Computed values

Crystal; Case; Functional; Remark; Photon energy at which the O K-edge absorption cross section first reaches 0.25 Mb [eV]; Intensity-weighted mean energy of the O K-edge absorption (528–548 eV) [eV]; Position of the only O K-edge absorption peak [eV]
amorphous In-Zn oxide (In:Zn = 5:1); O atom (neighbours Zn at 1.85 Å (which has 4 O), In at 2.04 Å (5 O), In at 2.04 Å (6 O)), defect-free, quenched sample 4, 1 eV broadening, energy scale calibrated to ZnO's measured peak; r2SCAN with a full core hole; "such values missed their lab check; a learned potential made the glass"; 531.58; 538.59; 534.1